DFT results

r2SCAN+U predicts that manganese orthoarsenate [P21/c, No. 14] has a NN As–O separation of 1.69 Å and a NN Mn–O separation of 2.11 Å.
r2SCAN+rVV10 predicts that orthorhombic germanium(II) sulfide (T/K = 300) has a median heat-carrier speed in the least thermally conductive direction of 1.5 km s⁻¹ and a median τ of heat-carrying phonons along the direction of lowest κ of 22 ps.
r2SCAN+rVV10 predicts that RbNdTe2 [R-3m] has an average frequency weighted by the Rb partial VDOS of 76 cm^-1, an average frequency weighted by the Nd partial VDOS of 96 cm^-1 and an average frequency weighted by the Te partial VDOS of 92 cm^-1.
r2SCAN+U gives MgCo2SbO6 [R3] (at 600 K) a median mean free path of heat-carrying phonons of 34 nm, a median v_g of heat-carrying phonons of 3.8 km s⁻¹ and a thermal-conductivity-weighted median phonon lifetime of 7.4 ps.